DFT results

* titanium nickel germanide TiNi6Ge (P4/mmm, no. 123), neutral vacant Ni site (next to 4 Ge and 8 Ni), 32-atom supercell: r²SCAN average outward breathing displacement of the defect's nearest neighbours -0.022 Å, maximum atomic displacement in the host lattice 0.035 Å
* yttrium palladium phosphide Y2Pd6P3 (P31m, no. 157), neutral P antisite on the Pd site (10-fold site), 33-atom supercell: r²SCAN average outward breathing displacement of the defect's nearest neighbours -0.033 Å, maximum atomic displacement in the host lattice 0.194 Å
* Ti5Ru6Al (Immm), neutral Ru vacancy (next to 1 Al and 7 Ti), 24-atom cell: r²SCAN average outward breathing displacement of the defect's nearest neighbours -0.049 Å, maximum atomic displacement in the host lattice 0.059 Å
* SnCdGe2O7 (Imma, no. 74), neutral Sn antisite on the Cd site, 44-atom supercell: HSE average outward breathing displacement of the defect's nearest neighbours 0.051 Å, maximum atomic displacement in the host lattice 0.093 Å
* cobalt aluminum silicide Co3AlSi5 (P-1, no. 2), neutral Si antisite on the Co site (next to 1 Al and 7 Si), 36-atom supercell: r²SCAN average outward breathing displacement of the defect's nearest neighbours 0.141 Å, maximum atomic displacement in the host lattice 0.164 Å
* palladium nickel selenide PdNi2Se2 (C2/m, no. 12), neutral vacant Ni site, 40-atom supercell: r²SCAN average outward breathing displacement of the defect's nearest neighbours -0.016 Å, maximum atomic displacement in the host lattice 0.076 Å
* Y-Pt-Ni compound Y3Pt2Ni (P21/m, no. 11), neutral vacant Y site (next to 2 Ni and 5 Pt), 24-atom supercell: r²SCAN average outward breathing displacement of the defect's nearest neighbours 0.049 Å, maximum atomic displacement in the host lattice 0.154 Å
* Sc-Ru-Pd compound Sc5RuPd4 (P4/mmm, no. 123), neutral Sc antisite on the Ru site, 40-atom supercell: r²SCAN average outward breathing displacement of the defect's nearest neighbours 0.133 Å, maximum atomic displacement in the host lattice 0.134 Å
* Pt-Pd compound Pt2Pd7 (P-31m, no. 162), neutral vacant Pd site (next to 10 Pd and 2 Pt), 27-atom supercell: r²SCAN average outward breathing displacement of the defect's nearest neighbours -0.045 Å, maximum atomic displacement in the host lattice 0.053 Å
* Pb4SSe2Te (P2/m, no. 10), neutral Se antisite on the S site, 32-atom supercell: r²SCAN average outward breathing displacement of the defect's nearest neighbours 0.058 Å, maximum atomic displacement in the host lattice 0.077 Å
* Sc-Ti-Ru compound ScTi2Ru3 (P4/mmm, no. 123), neutral vacant Sc site, 54-atom supercell: r²SCAN average outward breathing displacement of the defect's nearest neighbours -0.028 Å, maximum atomic displacement in the host lattice 0.091 Å
* Hf4SiC2 (P21/m, no. 11), neutral vacant Hf site (3-fold site), 28-atom supercell: r²SCAN average outward breathing displacement of the defect's nearest neighbours 0.120 Å, maximum atomic displacement in the host lattice 0.158 Å
* CdGa2Se2Te2 (C2), neutral Te vacancy, 35-atom cell: r²SCAN average outward breathing displacement of the defect's nearest neighbours -0.207 Å, maximum atomic displacement in the host lattice 0.737 Å
* Y-Sc compound YSc7 (Fm-3m, no. 225), neutral vacant Y site, 32-atom supercell: r²SCAN average outward breathing displacement of the defect's nearest neighbours -0.018 Å, maximum atomic displacement in the host lattice 0.029 Å
* barium ytterbium bismuth oxide Ba2YbBiO6 (R-3, no. 148), neutral vacant Ba site, 30-atom supercell: r²SCAN average outward breathing displacement of the defect's nearest neighbours 0.073 Å, maximum atomic displacement in the host lattice 0.181 Å
* Au-Ag-Zn compound Au2AgZn (P4/mmm, no. 123), neutral Au antisite on the Zn site, 32-atom supercell: r²SCAN average outward breathing displacement of the defect's nearest neighbours 0.045 Å, maximum atomic displacement in the host lattice 0.098 Å
* ScAsSe (I4/mmm, no. 139), neutral vacant As site, 30-atom supercell: r²SCAN average outward breathing displacement of the defect's nearest neighbours -0.073 Å, maximum atomic displacement in the host lattice 0.170 Å
* BaSr4Ca4 (I4/mmm), neutral Ba-on-Ca antisite, 27-atom cell: r²SCAN average outward breathing displacement of the defect's nearest neighbours 0.053 Å, maximum atomic displacement in the host lattice 0.068 Å
* Mn2Fe9Co5 (P4/mmm), neutral Mn vacancy (site 1 of 2), 32-atom cell: r²SCAN average outward breathing displacement of the defect's nearest neighbours -0.123 Å, maximum atomic displacement in the host lattice 0.123 Å
* SnSi2Ge3 (P-4m2, no. 115), neutral vacant Si site (site 2 of 2), 24-atom supercell: r²SCAN average outward breathing displacement of the defect's nearest neighbours -0.574 Å, maximum atomic displacement in the host lattice 2.224 Å
* PdAu3In3Sn3 (P3m1), neutral Au-on-In antisite (next to 4 Au, 3 In and 3 Sn), 30-atom cell: r²SCAN average outward breathing displacement of the defect's nearest neighbours -0.039 Å, maximum atomic displacement in the host lattice 0.184 Å
* CrTi4CN4 (C2/m, no. 12), neutral C antisite on the N site (next to 2 Cr and 4 Ti), 30-atom supercell: GGA-PBEsol (remark: not the ground state) average outward breathing displacement of the defect's nearest neighbours -0.031 Å, maximum atomic displacement in the host lattice 0.077 Å
* Mg-Mn-Au compound MgMnAu14 (P4/mmm, no. 123), neutral Mg antisite on the Au site (site 2 of 5), 32-atom supercell: r²SCAN average outward breathing displacement of the defect's nearest neighbours -0.029 Å, maximum atomic displacement in the host lattice 0.029 Å
* hafnium nickel arsenide HfNi2As2 (P-3m1, no. 164), neutral Hf antisite on the Ni site, 30-atom supercell: r²SCAN average outward breathing displacement of the defect's nearest neighbours 0.221 Å, maximum atomic displacement in the host lattice 0.731 Å
* zirconium tantalum carbide ZrTaC2 (P3m1, no. 156), neutral Zr antisite on the Ta site (site 1 of 3), 36-atom supercell: r²SCAN average outward breathing displacement of the defect's nearest neighbours 0.048 Å, maximum atomic displacement in the host lattice 0.053 Å
* titanium rhodium silicide TiRh2Si (I4/mmm, no. 139), neutral Si antisite on the Rh site, 32-atom supercell: r²SCAN average outward breathing displacement of the defect's nearest neighbours -0.019 Å, maximum atomic displacement in the host lattice 0.147 Å
* Cr-Mn-Co compound CrMn2Co (P4/mmm, no. 123), neutral Mn antisite on the Cr site, 32-atom supercell: r²SCAN (remark: doubtful) average outward breathing displacement of the defect's nearest neighbours 0.045 Å, maximum atomic displacement in the host lattice 0.046 Å
* ordered Sn0.5Ge3.5C (I-4m2, no. 119), neutral vacant Ge site (site 2 of 4), 50-atom supercell: r²SCAN average outward breathing displacement of the defect's nearest neighbours -0.359 Å, maximum atomic displacement in the host lattice 0.496 Å
* Pd4La2GeAs3 (P-4m2, no. 115), neutral vacant Pd site (site 3 of 3), 30-atom supercell: r²SCAN average outward breathing displacement of the defect's nearest neighbours -0.145 Å, maximum atomic displacement in the host lattice 0.179 Å
* calcium cadmium oxide CaCd3O4 (P4/mmm, no. 123), neutral vacant Cd site (site 2 of 2), 32-atom supercell: r²SCAN average outward breathing displacement of the defect's nearest neighbours 0.156 Å, maximum atomic displacement in the host lattice 0.176 Å
* Sc8C3O (R-3m, no. 166), neutral vacant O site, 48-atom supercell: r²SCAN average outward breathing displacement of the defect's nearest neighbours 0.081 Å, maximum atomic displacement in the host lattice 0.081 Å
* Ti6Zr2Si7Ge (Cm, no. 8), neutral Zr antisite on the Ti site (site 5 of 5), 32-atom supercell: r²SCAN average outward breathing displacement of the defect's nearest neighbours 0.048 Å, maximum atomic displacement in the host lattice 0.062 Å